2H-AlN, substitutional Ca impurity at the Al site next to a substitutional Sc impurity at the Al site, charge 0, spin 1/2, about C1 symmetry, nucleus: Al with 4 N at 1.85 to 1.90 Å, 1.9 Å from the atom with the most spin by PBEsol on HSE06 geometries (remark: the isotropic part lacks core polarization) => isotropic ²⁷Al HFCC -19.8 MHz, ²⁷Al dipolar hyperfine coupling b (A$_{∥}$ = a$_{iso}$ + 2b) 0.47 MHz